Simulation summary

Crystal & Symmetry & Case & Theory & Remark & max. atomic spin moment m$_s$ [Bohr magnetons] \\
\hline
Ac$_2$CoSnO$_6$ & C2/m, #12 & - & DFT (PBEsol) & not the ground state & 2.504 \\
CrNiP & P-62m & - & HISS & - & 3.472 \\
FeNiSe$_4$ & C2/m, #12 & two-dimensional structure, 1 layer & HSEsol & - & 2.423 \\
Fr2NaFeCl6 & Fm-3m & - & r2SCAN meta-GGA & - & 4.073 \\